Computed values

formula	space group	system	functional	displacement of Mn from the lattice site [Å]
4H-CSi	P63mc, No. 186	manganese incorporated on the silicon sublattice (MnSi), 4H, Si(k) site, charge state -2, 5 unpaired electrons	r2SCAN	0.03